Calculated properties

* Cs2SF6 (space group P-3m1): DFT (r2SCAN) CBM effective mass 1.60 m_0
* C5H17N2NaO11P2 (space group P-1): r²SCAN+rVV10 theoretical minimum direct band gap 4.63 eV
* Sr5Al2Si2N8 (space group Pbcn): DFT (r2SCAN) CBM effective mass 1.50 m_0
* AlZn3La3 (space group C2/m): DFT (r2SCAN) elastic stiffness constant C44 33.2 GPa, elastic stiffness constant C55 3.2 GPa, elastic stiffness constant C66 19.2 GPa, elastic stiffness constant C15 -5.1 GPa, elastic stiffness constant C25 -1.6 GPa, elastic stiffness constant C35 2.6 GPa
* URb2Cl4F2 (space group C2/m): r²SCAN+U 3p orbital population per Cl atom (occupied states) 5.5, occupied Cl 3p band centre relative to the VBM -2.66 eV, 2p orbital population per F atom (occupied states) 5.4, occupied F 2p band centre relative to the VBM -4.96 eV
* Ce3CBi (space group Pm-3m): DFT (r2SCAN) Drude plasma energy ħΩ_p 3.46 eV, square root of the mean-square Fermi velocity 2.82 ×10⁵ m/s, bulk resistivity × electron mean free path 14.3 ×10⁻¹⁶ Ω m², charge-current spin polarization Pj -39 %
* AlIrTi4 (space group C2/m): DFT (r2SCAN) 3d orbital population per Ti atom (occupied states) 2.9, titanium 3d band centre (filled states only, Fermi level at zero) -1.61 eV, 5d orbital population per Ir atom (occupied states) 7.9, iridium 5d band centre (filled states only, Fermi level at zero) -3.66 eV, 3p orbital population per Al atom (occupied states) 2.6, aluminum 3p band centre (filled states only, Fermi level at zero) -2.85 eV
* YbCs2Br2F2 (space group I4/mmm): r²SCAN+rVV10 shifted to the HSE06 gap zero-frequency electronic refractive index 1.67, high-frequency dielectric constant ε∞ 2.78, n at 589 nm 1.69, optical birefringence (λ → ∞) 0.046, Δn at 589 nm 0.055, Abbe number Vd 32